First-principles data

## O-site N dopant in a-InGaZnO₄, in place of an O atom that had three In nearest neighbors at 2.05, 2.06 and 2.12 Å
HISS results
remark: a learned potential made the glass; not checked against measurements, and a related check on crystals missed; a single hole may be bound too weakly; one site in one model
transition level below conduction band (0/-1): 0.76 eV
transition level above valence band (0/-1): 2.53 eV